Simulation summary

W replacing Si at the (110) twin boundary in NiSi with the MnP structure (Γ = 1/0.68 atoms/nm²) was studied in RPBE (remark: not checked against measurements), where its E_seg at the most stable segregation site, relative to a substitutional site in bulk NiSi (negative if bound) equals -1.32 eV.